Formula; Symmetry; Functional; Share of polar phonons in the pure crystal's scattering of holes at 600 K [%]; Ratio of the best axis's peak power factor with holes at 600 K by AMSET to the worst axis's at that doping; Peak power factor with holes at 600 K by AMSET along the best axis [μW/(cm K²)]; Conductivity with 10¹⁹ holes per cm³ at 600 K by AMSET [S/cm]; Mobility with 10¹⁹ holes per cm³ at 600 K by AMSET [cm²/(V s)]
orthorhombic ZnCu2GeS4; -; AMSET without the carriers' screening of phonons (r2SCAN's bands fitted to HSE06's, with spin-orbit coupling); 96; 1.5; 14.4; 21; 13
orthorhombic Cd4TeS3; Pmn2_1, no. 31; AMSET without the carriers' screening of phonons (r2SCAN's bands fitted to HSE06's, with spin-orbit coupling); 94; 1.6; 5.9; 8; 5
orthorhombic CdCu2SiS4; Pmn2_1, no. 31; AMSET without the carriers' screening of phonons (r2SCAN's bands fitted to HSE06's, with spin-orbit coupling); 96; 2.8; 16.2; 9; 6
Li2SnSe3; Cc; AMSET without the carriers' screening of phonons (r2SCAN's bands fitted to HSE06's, with spin-orbit coupling); 93; 2.5; 4.5; 6; 4
orthorhombic CdHgS2; Pna2_1, no. 33; AMSET without the carriers' screening of phonons (r2SCAN's bands fitted to HSE06's, with spin-orbit coupling); 94; 1.3; 11.1; 8; 5
BiGaO3; Pcca; AMSET without the carriers' screening of phonons (r2SCAN's bands fitted to HSE06's, with spin-orbit coupling); 99; 3.7; 5.4; 2; 1
orthorhombic AlNa3P2; Ibam, no. 72; AMSET without the carriers' screening of phonons (r2SCAN's bands fitted to HSE06's, with spin-orbit coupling); 97; 11.7; 17.2; 3; 2
KBaPSe4; Pnma; AMSET without the carriers' screening of phonons (r2SCAN's bands fitted to HSE06's, with spin-orbit coupling); 97; 24.7; 7.9; 4; 2
orthorhombic Zn3HgSe4; Pmn2_1, no. 31; AMSET without the carriers' screening of phonons (r2SCAN's bands fitted to HSE06's, with spin-orbit coupling); 96; 1.1; 6.9; 14; 9
Lu2S3; R-3c; AMSET without the carriers' screening of phonons (r2SCAN's bands fitted to HSE06's, with spin-orbit coupling); 99; 1.6; 5.2; 7; 4
rhombohedral AlGaSb2; R3m, no. 160; AMSET without the carriers' screening of phonons (r2SCAN's bands fitted to HSE06's, with spin-orbit coupling); 80; 1.0; 42.7; 259; 161
rhombohedral ZnMgTeSe; R3m, no. 160; AMSET without the carriers' screening of phonons (r2SCAN's bands fitted to HSE06's, with spin-orbit coupling); 93; 43.4; 8.2; 34; 21
15R-ZnS; -; AMSET without the carriers' screening of phonons (r2SCAN's bands fitted to HSE06's, with spin-orbit coupling); 96; 2.4; 12.9; 10; 7
Sr2Cu2ThSe5; C2/m; AMSET without the carriers' screening of phonons (r2SCAN's bands fitted to HSE06's, with spin-orbit coupling); 99; 4.1; 8.3; 5; 3
Si2TeSe2; Cc; AMSET without the carriers' screening of phonons (r2SCAN's bands fitted to HSE06's, with spin-orbit coupling); 74; 7.3; 10.0; 8; 5
wurtzite-stannite HgCu2SiS4; -; AMSET without the carriers' screening of phonons (r2SCAN's bands fitted to HSE06's, with spin-orbit coupling); 97; 3.0; 14.5; 8; 5